Simulation summary

compound & system & method & remark & result \\
\hline
amorphous multicomponent oxide with In, Ga and Zn cations in a mole ratio of 1:3:6 & In atom (bonded to 4 O; 3.60 Å from the defect) at an O vacancy with one H 3.6 Å away (charge -1; as H on metal; the missing O was bonded to 4 Zn; the metals nearest to the vacant site are Zn at 1.6 Å, In at 1.6 Å, Zn at 1.9 Å, Zn at 3.3 Å and Zn at 3.5 Å) & r2SCAN meta-GGA & not checked against measurements; a learned potential made the glass; metals trap two of the electrons, and in HSE06 such forms are almost never as stable as charge +1; without the cell's charged background, about 0.2 eV higher per unit of positive charge; with the core hole its sign may differ & In 1s binding energy shift in the initial-state approximation, relative to the In mean in the pristine film 0.48 eV; initial-state chemical shift of the In 1s XPS binding energy from the same atom's defect-free value 0.16 eV \\
non-crystalline In-Ga oxide of metal composition In:Ga = 2:1 & In atom (bonded to 6 O; to 5 O without the defect; 2.73 Å from the defect) at an O vacancy holding two H (charge +2; as one H on metal and a hydroxyl; the missing O was bonded to 2 In and 2 Ga; nearest metals Ga at 1.9 Å, In at 2.2 Å, In at 2.3 Å, Ga at 3.3 Å and Ga at 3.5 Å) & r2SCAN meta-GGA & not checked against measurements; a learned potential made the glass; without the cell's charged background, about 0.2 eV higher per unit of positive charge; with the core hole its sign may differ & In 1s binding energy shift in the initial-state approximation, relative to the In mean in the pristine film -0.01 eV; initial-state chemical shift of the In 1s XPS binding energy from the same atom's defect-free value 0.15 eV \\
non-crystalline In-Zn oxide of metal composition In:Zn = 1:3 & In atom (bonded to 5 O; 3.09 Å from the defect) at interstitial H (charge +1; as a hydroxyl; nearest metals Zn at 2.4 Å, In at 2.5 Å, Zn at 2.5 Å, In at 2.6 Å and Zn at 3.0 Å) & r2SCAN meta-GGA & not checked against measurements; a learned potential made the glass; without the cell's charged background, about 0.2 eV higher per unit of positive charge; with the core hole its sign may differ & In 1s binding energy shift in the initial-state approximation, relative to the In mean in the pristine film 0.03 eV; initial-state chemical shift of the In 1s XPS binding energy from the same atom's defect-free value 0.03 eV \\
amorphous multicomponent oxide with In, Ga and Zn cations in a mole ratio of 3:2:1 & In atom (bonded to 5 O; 3.34 Å from the defect) at an O vacancy with two H 2.1 and 4.1 Å away (charge +2; as one H on metal and a hydroxyl; the missing O was bonded to 1 In and 2 Ga; the metals nearest to the vacant site are Ga at 2.4 Å, In at 2.5 Å, Ga at 2.6 Å, In at 3.2 Å and In at 3.3 Å) & r2SCAN meta-GGA & not checked against measurements; a learned potential made the glass; without the cell's charged background, about 0.2 eV higher per unit of positive charge; with the core hole its sign may differ & In 1s binding energy shift in the initial-state approximation, relative to the In mean in the pristine film 0.24 eV; initial-state chemical shift of the In 1s XPS binding energy from the same atom's defect-free value 0.06 eV \\
non-crystalline In-Zn oxide of metal composition In:Zn = 5:1 & In atom (bonded to 6 O; 3.28 Å from the defect) at interstitial H (charge +1; as a hydroxyl; nearest metals Zn at 2.3 Å, Zn at 2.3 Å, In at 2.5 Å, In at 2.6 Å and In at 2.7 Å) & r2SCAN meta-GGA & not checked against measurements; a learned potential made the glass; without the cell's charged background, about 0.2 eV higher per unit of positive charge; with the core hole its sign may differ & In 1s binding energy shift in the initial-state approximation, relative to the In mean in the pristine film 0.05 eV; initial-state chemical shift of the In 1s XPS binding energy from the same atom's defect-free value 0.06 eV \\
non-crystalline In-Ga oxide of metal composition In:Ga = 3:1 & In atom (bonded to 5 O; 3.51 Å from the defect) at an O vacancy holding two H (charge +2; as one H on metal and a hydroxyl; the missing O was bonded to 2 In and 2 Ga; nearest metals Ga at 1.8 Å, In at 2.4 Å, Ga at 2.4 Å, In at 2.4 Å and Ga at 3.4 Å) & r2SCAN meta-GGA & not checked against measurements; a learned potential made the glass; without the cell's charged background, about 0.2 eV higher per unit of positive charge; with the core hole its sign may differ & In 1s binding energy shift in the initial-state approximation, relative to the In mean in the pristine film 0.48 eV; initial-state chemical shift of the In 1s XPS binding energy from the same atom's defect-free value 0.09 eV \\
amorphous In2O3 & In atom (bonded to 6 O; 2.73 Å from the defect) at interstitial H (charge -1; as a hydroxyl; nearest metals In at 2.5 Å, In at 2.6 Å, In at 2.7 Å, In at 2.9 Å and In at 3.0 Å) & r2SCAN meta-GGA & not checked against measurements; a learned potential made the glass; it may ionize in a larger cell; metals trap two of the electrons, and in HSE06 such forms are almost never as stable as charge +1; without the cell's charged background, about 0.2 eV higher per unit of positive charge; with the core hole its sign may differ & In 1s binding energy shift in the initial-state approximation, relative to the In mean in the pristine film -0.47 eV; initial-state chemical shift of the In 1s XPS binding energy from the same atom's defect-free value -0.10 eV \\
amorphous In-Ga-Zn oxide (In:Ga:Zn = 2:1:2) & In atom (neighbours O at 2.03, 2.06, 2.11, 2.24 and 2.46 Å; nearest metal Zn at 3.08 Å), defect-free, quenched sample 6 & r2SCAN meta-GGA & not checked against measurements; a learned potential made the glass & In 1s binding energy shift in the initial-state approximation, relative to the In mean in the pristine film 0.21 eV \\
non-crystalline In-Zn oxide of metal composition In:Zn = 2:1 & In atom (bonded to 6 O; 2.43 Å from the defect) at interstitial H (charge -1; as a hydroxyl; nearest metals In at 2.4 Å, In at 2.6 Å, Zn at 2.7 Å, Zn at 2.7 Å and In at 2.8 Å) & r2SCAN meta-GGA & not checked against measurements; a learned potential made the glass; it may ionize in a larger cell; metals trap two of the electrons, and in HSE06 such forms are almost never as stable as charge +1; without the cell's charged background, about 0.2 eV higher per unit of positive charge; with the core hole its sign may differ & In 1s binding energy shift in the initial-state approximation, relative to the In mean in the pristine film 0.02 eV; initial-state chemical shift of the In 1s XPS binding energy from the same atom's defect-free value -0.15 eV \\
non-crystalline In-Ga oxide of metal composition In:Ga = 1:1 & In atom (bonded to 5 O; 2.91 Å from the defect) at an O vacancy holding one H (charge +1; as H on metal; the missing O was bonded to 2 In and 2 Ga; nearest metals Ga at 2.1 Å, In at 2.2 Å, Ga at 2.4 Å, In at 2.9 Å and In at 3.4 Å) & r2SCAN meta-GGA & not checked against measurements; a learned potential made the glass; the structure isn't a minimum in HSE06; without the cell's charged background, about 0.2 eV higher per unit of positive charge; with the core hole its sign may differ & In 1s binding energy shift in the initial-state approximation, relative to the In mean in the pristine film -0.09 eV; initial-state chemical shift of the In 1s XPS binding energy from the same atom's defect-free value 0.01 eV \\
amorphous In-Ga oxide (In:Ga = 1:2) & In atom (bonded to 5 O; 3.42 Å from the defect) at an O vacancy holding one H (charge -1; as H on metal; the missing O was bonded to 2 In and 1 Ga; nearest metals In at 1.6 Å, Ga at 1.8 Å, In at 2.5 Å, Ga at 3.1 Å and Ga at 3.3 Å) & r2SCAN meta-GGA & not checked against measurements; a learned potential made the glass; metals trap two of the electrons, and in HSE06 such forms are almost never as stable as charge +1; without the cell's charged background, about 0.2 eV higher per unit of positive charge; with the core hole its sign may differ & In 1s binding energy shift in the initial-state approximation, relative to the In mean in the pristine film -0.01 eV; initial-state chemical shift of the In 1s XPS binding energy from the same atom's defect-free value -0.09 eV \\
amorphous multicomponent oxide with In, Ga and Zn cations in a mole ratio of 3:1:1 & In atom (bonded to 5 O; 4.00 Å from the defect) at an O vacancy (charge 0; the missing O was bonded to 2 In and 2 Zn; nearest metals Zn at 1.5 Å, In at 1.9 Å, In at 2.3 Å, Zn at 2.3 Å and Zn at 3.5 Å) & r2SCAN meta-GGA & not checked against measurements; a learned potential made the glass; it may ionize in a larger cell; with the core hole its sign may differ & In 1s binding energy shift in the initial-state approximation, relative to the In mean in the pristine film 0.25 eV; initial-state chemical shift of the In 1s XPS binding energy from the same atom's defect-free value -0.06 eV \\
amorphous multicomponent oxide with In, Ga and Zn cations in a mole ratio of 10:1:1 & In atom (neighbours O at 2.05, 2.05, 2.23, 2.28, 2.38 and 2.40 Å; nearest metal Ga at 3.10 Å), defect-free, melt-quenched sample 7 & r2SCAN meta-GGA & not checked against measurements; a learned potential made the glass & In 1s binding energy shift in the initial-state approximation, relative to the In mean in the pristine film 0.21 eV \\
non-crystalline In-Ga oxide of metal composition In:Ga = 1:5 & In atom (bonded to 6 O; 2.56 Å from the defect) at interstitial H (charge +1; as a hydroxyl; nearest metals Ga at 2.2 Å, Ga at 2.5 Å, In at 2.6 Å, Ga at 2.8 Å and Ga at 3.0 Å) & r2SCAN meta-GGA & not checked against measurements; a learned potential made the glass; without the cell's charged background, about 0.2 eV higher per unit of positive charge; with the core hole its sign may differ & In 1s binding energy shift in the initial-state approximation, relative to the In mean in the pristine film -0.21 eV; initial-state chemical shift of the In 1s XPS binding energy from the same atom's defect-free value 0.16 eV \\
amorphous InGaZnO4 (cooled at 3 K/ps) & In atom (neighbours O at 2.02, 2.02, 2.07 and 2.16 Å; nearest metal Ga at 2.99 Å; 2.36 Å from the defect) at an O vacancy (charge +2; the missing O was bonded to 2 In, 1 Ga and 1 Zn; nearest metals Zn at 2.3 Å, Ga at 2.3 Å, In at 2.4 Å, In at 2.4 Å and Zn at 3.7 Å) & r2SCAN meta-GGA & not checked against measurements; a learned potential made the glass; without the cell's charged background, about 0.2 eV higher per unit of positive charge; with the core hole its sign may differ & In 1s binding energy shift in the initial-state approximation, relative to the In mean in the pristine film 0.28 eV; initial-state chemical shift of the In 1s XPS binding energy from the same atom's defect-free value 0.80 eV \\
amorphous multicomponent oxide with In, Ga and Zn cations in a mole ratio of 5:1:6 & In atom (bonded to 6 O; 3.68 Å from the defect) at interstitial H (charge -1; as a hydroxyl; nearest metals In at 2.7 Å, Zn at 2.7 Å, Ga at 2.8 Å, Zn at 2.8 Å and Zn at 3.3 Å) & r2SCAN meta-GGA & not checked against measurements; a learned potential made the glass; it may ionize in a larger cell; metals trap two of the electrons, and in HSE06 such forms are almost never as stable as charge +1; without the cell's charged background, about 0.2 eV higher per unit of positive charge; with the core hole its sign may differ & In 1s binding energy shift in the initial-state approximation, relative to the In mean in the pristine film 0.07 eV; initial-state chemical shift of the In 1s XPS binding energy from the same atom's defect-free value 0.07 eV \\
amorphous multicomponent oxide with In, Ga and Zn cations in a mole ratio of 4:1:1 & In atom (neighbours O at 2.07, 2.15, 2.18 and 2.19 Å; H at 1.82 Å; nearest metal Zn at 2.88 Å; 1.82 Å from the defect) at an O vacancy holding one H (charge -1; as H on metal; the missing O was bonded to 3 In; nearest metals In at 1.4 Å, In at 2.2 Å, In at 2.6 Å, In at 3.6 Å and Ga at 3.8 Å) & r2SCAN meta-GGA & not checked against measurements; a learned potential made the glass; metals trap two of the electrons, and in HSE06 such forms are almost never as stable as charge +1; includes a lasting rearrangement of the glass; without the cell's charged background, about 0.2 eV higher per unit of positive charge; with the core hole its sign may differ & In 1s binding energy shift in the initial-state approximation, relative to the In mean in the pristine film 0.07 eV; initial-state chemical shift of the In 1s XPS binding energy from the same atom's defect-free value 0.64 eV \\
amorphous multicomponent oxide with In, Ga and Zn cations in a mole ratio of 1:4:1 & In atom (bonded to 5 O; to 4 O without the defect; 1.85 Å from the defect) at an O vacancy (charge +2; the missing O was bonded to 1 In and 2 Ga; nearest metals In at 1.8 Å, Ga at 2.2 Å, Ga at 2.5 Å, In at 3.2 Å and Ga at 3.5 Å) & r2SCAN meta-GGA & not checked against measurements; a learned potential made the glass; includes a lasting rearrangement of the glass; without the cell's charged background, about 0.2 eV higher per unit of positive charge; with the core hole its sign may differ & In 1s binding energy shift in the initial-state approximation, relative to the In mean in the pristine film 0.62 eV; initial-state chemical shift of the In 1s XPS binding energy from the same atom's defect-free value 0.42 eV \\
amorphous multicomponent oxide with In, Ga and Zn cations in a mole ratio of 2:1:1 & In atom (bonded to 6 O; 3.16 Å from the defect) at interstitial H (charge -1; as H on metal; nearest metals In at 1.8 Å, Ga at 1.9 Å, Ga at 2.7 Å, Ga at 3.2 Å and In at 3.2 Å) & r2SCAN meta-GGA & not checked against measurements; a learned potential made the glass; the structure isn't a minimum in HSE06; usually not the lowest form at this charge; includes a lasting rearrangement of the glass; without the cell's charged background, about 0.2 eV higher per unit of positive charge; with the core hole its sign may differ & In 1s binding energy shift in the initial-state approximation, relative to the In mean in the pristine film 0.23 eV; initial-state chemical shift of the In 1s XPS binding energy from the same atom's defect-free value -0.01 eV \\
amorphous In-Ga-Zn oxide (In:Ga:Zn = 1:1:2) & In atom (bonded to 5 O; 2.82 Å from the defect) at two interstitial H from a split H2 (charge 0; as one H on metal and a hydroxyl; the metals nearest to either H are Zn at 1.6 Å, Zn at 2.5 Å, In at 2.6 Å, In at 2.6 Å and In at 2.8 Å) & r2SCAN meta-GGA & not checked against measurements; a learned potential made the glass; with the core hole its sign may differ & In 1s binding energy shift in the initial-state approximation, relative to the In mean in the pristine film -0.17 eV; initial-state chemical shift of the In 1s XPS binding energy from the same atom's defect-free value 0.05 eV \\
amorphous multicomponent oxide with In, Ga and Zn cations in a mole ratio of 1:3:2 & In atom (with a share of the trapped electrons; neighbours O at 2.12, 2.14, 2.21 and 2.33 Å; nearest metal In at 2.91 Å; 1.77 Å from the defect) at an O vacancy (charge 0; the missing O was bonded to 2 In and 1 Ga; nearest metals In at 1.3 Å, In at 1.8 Å, Ga at 2.9 Å, Zn at 3.3 Å and Zn at 3.5 Å) & r2SCAN meta-GGA & not checked against measurements; a learned potential made the glass; with the core hole its sign may differ & In 1s binding energy shift in the initial-state approximation, relative to the In mean in the pristine film 0.28 eV; initial-state chemical shift of the In 1s XPS binding energy from the same atom's defect-free value 0.47 eV \\
non-crystalline In-Zn oxide of metal composition In:Zn = 1:1 & In atom (bonded to 5 O; to 6 O without the defect; 2.80 Å from the defect) at an O vacancy holding two H (charge +2; as one H on metal and a hydroxyl; the missing O was bonded to 3 In and 1 Zn; nearest metals Zn at 1.8 Å, In at 2.2 Å, In at 2.3 Å, In at 2.8 Å and In at 3.0 Å) & r2SCAN meta-GGA & not checked against measurements; a learned potential made the glass; without the cell's charged background, about 0.2 eV higher per unit of positive charge; with the core hole its sign may differ & In 1s binding energy shift in the initial-state approximation, relative to the In mean in the pristine film 0.23 eV; initial-state chemical shift of the In 1s XPS binding energy from the same atom's defect-free value 0.11 eV \\
amorphous multicomponent oxide with In, Ga and Zn cations in a mole ratio of 2:3:1 & In atom (bonded to 5 O; to 6 O without the defect; 2.31 Å from the defect) at an O vacancy (charge +2; the missing O was bonded to 2 In, 1 Ga and 1 Zn; nearest metals In at 2.1 Å, Ga at 2.2 Å, In at 2.3 Å, Zn at 2.6 Å and In at 3.2 Å) & r2SCAN meta-GGA & not checked against measurements; a learned potential made the glass; without the cell's charged background, about 0.2 eV higher per unit of positive charge; with the core hole its sign may differ & In 1s binding energy shift in the initial-state approximation, relative to the In mean in the pristine film 0.00 eV; initial-state chemical shift of the In 1s XPS binding energy from the same atom's defect-free value 0.23 eV \\